Simulation summary

| compound | system | theory | remark | result |
|---|---|---|---|---|
| zinc-doped Hf0.5Zr0.5O2 in the polar Pca2_1 phase, Zn on 3.12% of cation sites with compensating V_O on 1.56% of O sites | fully relaxed, one Zr16Hf15ZnO63 SQS, uniform shift-across (SA) switching path through Pbcm, O passing through the cation planes | LDA | the same calculation in r2SCAN+rVV10 missed its lab check; real films switch at far lower fields | forward intrinsic coercive field (maximum-slope estimate from the switching path) 15.9 MV/cm; intrinsic coercive field from max. dE/dP along the path, backward switching 16.0 MV/cm |
| a C vacancy near the interface of SiO2 on the polar faces of 4H-SiC | 5.8 Å into the 4H-SiC from interface 2, the C face, (000-1), of 4H-SiC against SiO2, at a site bonded to 4 Si | r2SCAN | one site in one model; a metastable level in HSE06; the same calculation in HSE06 missed its lab check | Fermi level above the 4H-SiC VBM at which charge states 0 and -1 have equal formation energy 2.22 eV; Fermi level above the 4H-SiC VBM at which charge states -1 and -2 have equal formation energy 2.27 eV |
| OH-terminated amorphous HfO2 (6.7 OH nm⁻²) | full inhibitor layer of diethyl sulfide (bound by Et2S → Et2S*), supercell area 1.19 nm², surface density 2.5 molecules per nm² | rev-vdW-DF2//r2SCAN+rVV10 | r2SCAN+rVV10 missed its lab check on layers' densities and losses; one patch of a glass that a learned potential made; this layer may not form | average reaction energy per molecule -0.76 eV; reaction energy of putting back the most weakly held molecule -0.67 eV |
| wurtzite AlN co-doped with 12.5% Mg and 12.5% Hf on the cation sublattice, with the dopants restricted to every other basal plane | no external stress, supercell composition Al36Mg6Hf6N48 | r2SCAN | - | longitudinal bulk acoustic wave velocity along the c axis, open circuit 8.53 km/s |
| amorphous form of InGaZnO4 | O atom (neighbours Ga at 1.84 Å (which has 4 O), Zn at 1.92 Å (3 O), Zn at 1.94 Å (5 O); 2.42 Å from the defect) at interstitial H (charge 0; as H on metal; nearest metals Zn at 1.7 Å, Zn at 2.0 Å, Ga at 2.7 Å, Zn at 2.9 Å and In at 3.2 Å) | r2SCAN | a learned potential made the glass; this form is never the stable one in HSE06 | ¹⁷O Fermi contact term -32.1 MHz; smallest-magnitude principal value of the ¹⁷O hyperfine tensor -6.6 MHz; principal ¹⁷O HFCC (middle in magnitude) -6.8 MHz; largest-magnitude principal value of the ¹⁷O hyperfine tensor -82.8 MHz |
| α-quartz silicon dioxide | Mg–N complex (MgSi–NO), charge +1, C1 symmetry, local vibrational mode: the only one, mainly a stretch of O-N | r2SCAN | - | fractional contribution of the defect's nitrogen atom to the kinetic energy of the mode 0.55; squared amplitude of the normalised mass-weighted eigenvector on one O atom at a distance of 1.26 Å from the defect N 0.43; angle of the mode eigenvector to the crystallographic c axis at the defect's nitrogen atom 28 deg |
| gas-phase dissociative ionization e⁻ + InMe2 → InMe⁺ + CH3 + 2 e⁻ | - | PBE0-D3(BJ)//ωB97X-D3(BJ) | not checked against measurements | reaction threshold energy from thermochemistry at 0 K 8.41 eV |
| monoclinic (P21/c) ZrO2 with Al on 6.25% of the cation sites, Gd on 6.25% of the cation sites and compensating vacancies on 3.12% of the O sites | stress-free, one quasi-random Zr28Al2Gd2O62 cell | LDA | not checked against measurements; a more distorted form of the stress-free polar phase is lower | relative energy with respect to the ferroelectric Pca2_1 phase -39.6 meV per formula unit |